{"compound": "polar orthorhombic (Pca21) ZrO2 with Sc on 3.12% of the cation sites and F on 1.56% of the anion sites", "system": "stress-free, one quasi-random Zr31ScO63F cell, uniform polarization reversal with the polar and spacer layers swapping roles", "method": "DFT-r2SCAN", "remark": "not checked against measurements", "energy of the reversed state relative to the start, with the dopants left in place [meV per formula unit]": 16.0, "spontaneous polarization (half the charge switched along c) [μC/cm²]": 50.6}
{"compound": "ZrO2 (Pca2₁) doped with Ge at 6.25% of the cation sublattice", "system": "(111) film at -2% biaxial strain, one quasi-random Zr30Ge2O64 cell, uniform polarization reversal with the polar and spacer layers swapping roles", "method": "DFT (LDA)", "remark": "not checked against measurements", "energy of the reversed state relative to the start, with the dopants left in place [meV per formula unit]": 0.0, "spontaneous polarization (half the charge switched along c) [μC/cm²]": 51.8}
{"compound": "o-HfO2:Ce (Pca2₁, 12.5% of cations) with the dopants filling successive neighbouring cation planes stacked along [010]", "system": "stress-free, Hf28Ce4O64 cell, uniform polarization reversal with the polar and spacer layers swapping roles", "method": "DFT (LDA)", "remark": "not checked against measurements", "energy of the reversed state relative to the start, with the dopants left in place [meV per formula unit]": 0.0, "spontaneous polarization (half the charge switched along c) [μC/cm²]": 49.7}
{"compound": "polar orthorhombic (Pca21) Hf0.5Zr0.5O2 with Ge on 6.25% of the cation sites and uncompensated vacancies on 1.56% of the O sites", "system": "stress-free, one quasi-random Hf15Zr15Ge2O63 cell, uniform polarization reversal with the polar and spacer layers swapping roles", "method": "DFT (LDA)", "remark": "not checked against measurements", "energy of the reversed state relative to the start, with the dopants left in place [meV per formula unit]": 20.8, "spontaneous polarization (half the charge switched along c) [μC/cm²]": 48.6}
{"compound": "Hf0.5Zr0.5O2 (Pca2₁) doped with Ti at 6.25% of the cation sublattice", "system": "stress-free, one quasi-random Hf15Zr15Ti2O64 cell, uniform polarization reversal with the polar and spacer layers swapping roles", "method": "DFT-PBEsol", "remark": "not checked against measurements", "energy of the reversed state relative to the start, with the dopants left in place [meV per formula unit]": -0.1, "spontaneous polarization (half the charge switched along c) [μC/cm²]": 54.2}
{"compound": "Mo-substituted orthorhombic Pca2_1 ZrO2 (Mo on 6.25% of cation sites) compensated by vacancies on 3.12% of cation sites", "system": "stress-free, one quasi-random Zr29Mo2O64 cell, uniform polarization reversal with the polar and spacer layers swapping roles", "method": "DFT (LDA)", "remark": "not checked against measurements", "energy of the reversed state relative to the start, with the dopants left in place [meV per formula unit]": 7.9, "spontaneous polarization (half the charge switched along c) [μC/cm²]": 59.6}
{"compound": "polar orthorhombic (Pca21) HfO2 with Gd on 3.12% of the cation sites and Ta on 3.12% of the cation sites", "system": "stress-free, one quasi-random Hf30GdTaO64 cell, uniform polarization reversal with the polar and spacer layers swapping roles", "method": "DFT-r2SCAN", "remark": "not checked against measurements", "energy of the reversed state relative to the start, with the dopants left in place [meV per formula unit]": 0.4, "spontaneous polarization (half the charge switched along c) [μC/cm²]": 51.7}
{"compound": "polar orthorhombic (Pca21) ZrO2 with In on 6.25% of the cation sites and Nb on 6.25% of the cation sites", "system": "stress-free, one quasi-random Zr28In2Nb2O64 cell, uniform polarization reversal with the polar and spacer layers swapping roles", "method": "DFT-PBEsol", "remark": "not checked against measurements", "energy of the reversed state relative to the start, with the dopants left in place [meV per formula unit]": 1.5, "spontaneous polarization (half the charge switched along c) [μC/cm²]": 54.3}
{"compound": "Mg-doped polar orthorhombic Hf0.5Zr0.5O2 (Pca2₁) with Mg on 3.12% of cation sites and charge-compensating vacancies on 1.56% of O sites", "system": "(111) film at +2% biaxial strain, one quasi-random Zr16Hf15MgO63 cell, uniform polarization reversal with the polar and spacer layers swapping roles", "method": "DFT (LDA)", "remark": "not checked against measurements", "energy of the reversed state relative to the start, with the dopants left in place [meV per formula unit]": 14.6, "spontaneous polarization (half the charge switched along c) [μC/cm²]": 48.2}
{"compound": "HfO2 (Pca2₁) doped with Ce at 6.25% of the cation sublattice", "system": "(001) film at 0% biaxial strain, one quasi-random Hf30Ce2O64 cell, uniform polarization reversal through the tetragonal structure", "method": "DFT-r2SCAN", "remark": "not checked against measurements", "energy of the reversed state relative to the start, with the dopants left in place [meV per formula unit]": 3.2, "spontaneous polarization (half the charge switched along c) [μC/cm²]": 49.5}
{"compound": "polar orthorhombic (Pca21) ZrO2 with Sc on 12.5% of the cation sites and Ta on 12.5% of the cation sites", "system": "stress-free, one quasi-random Zr24Sc4Ta4O64 cell, uniform polarization reversal with the polar and spacer layers swapping roles", "method": "DFT (LDA)", "remark": "not checked against measurements", "energy of the reversed state relative to the start, with the dopants left in place [meV per formula unit]": 1.9, "spontaneous polarization (half the charge switched along c) [μC/cm²]": 57.4}
{"compound": "HfO2 (Pca2₁) doped with Si at 6.25% of the cation sublattice", "system": "(111) film at +2% biaxial strain, one quasi-random Hf30Si2O64 cell, uniform polarization reversal through the tetragonal structure", "method": "r2SCAN+rVV10", "remark": "not checked against measurements; the polar phase is strongly distorted; the tetragonal structure is distorted", "energy of the reversed state relative to the start, with the dopants left in place [meV per formula unit]": 2.3, "spontaneous polarization (half the charge switched along c) [μC/cm²]": 33.9, "spontaneous polarization (normal to the film) [μC/cm²]": 19.4}